compound, symmetry, case, theory, remark, result
yttrium tin antimonide (Y3SnSb4), "Pm-3m, No. 221", -, r2SCAN+rVV10, doubtful: it includes the strain energy of another functional's geometry, energy of mixing from SnSb and YSb in the Fm-3m structure 72.03 meV/atom
Br1 Ca1 Cl1 H4 O2, "Cm, No. 8", -, HSE06 hybrid DFT, -, volume 18.4 Å³ per atom
HgTl2SnBr4, C2/m, -, GGA-PBEsol, -, formation energy -0.76 eV per atom
Co-Ni-Ga compound CoNi2Ga, "P4/mmm, No. 123", -, PET-OMat-S (machine-learned potential), -, volume 11.5 Å³ per atom
Ti-Ag-Al compound TiAgAl2, "Fm-3m, No. 225", -, N12, -, volume 16.2 Å³ per atom
cesium sodium rhodium fluoride (Cs2NaRhF6), "Fm-3m, No. 225", -, PET-MAD-S 1.6+D3(BJ) (machine-learned potential), -, volume 16.4 Å³ per atom
In4NAs2Bi, P3m1, -, r2SCAN+SOC, -, density of states within about 0.2 eV of the Fermi level 0.111 states/eV per atom
ordered Cs0.5K0.5SbS0.5Se1.5, "P1, No. 1", "(001) biaxial strain, ε = -0.75%", r2SCAN meta-GGA, -, "energy relative to the unstrained cell 0.257 meV/atom; mean in-plane stress, positive in tension -0.150 GPa"
cadmium zirconium oxide (Cd2Zr3O8), "C2/m, No. 12", uniaxial strain ∥ [001]: -1.6%, HSE06+BSE, -, refractive index at 589 nm with excitons 2.176
Ba2SnPbO6, Fm-3m, -, sX-LDA, -, volume 14.1 Å³ per atom
Au3 Nb1 Se2 Te2, "Cmm2, No. 35", -, GGA-PBEsol, without LO-TO splitting, highest zone-center phonon 273 cm⁻¹
LaNi3Cu2, P6/mmm, -, r2SCAN meta-GGA, without LO-TO splitting, highest zone-center phonon 291 cm⁻¹
calcium zinc telluride (CaZnTe2), "P-31m, No. 162", -, DFT-LDA, -, formation energy -0.80 eV per atom
P1 S1 Zr1, "P4/nmm, No. 129", -, SCAN, doubtful: it includes the strain energy of another functional's geometry, formation energy -1.44 eV per atom
cesium lead gallium chloride (CsPbGaCl6), "P312, No. 149", -, r2SCAN meta-GGA, without LO-TO splitting, highest zone-center phonon 273 cm⁻¹
Na2PbSnCl6, R3, -2% uniaxial strain along [0001], GGA-PBEsol, without LO-TO splitting, highest zone-center phonon 227 cm⁻¹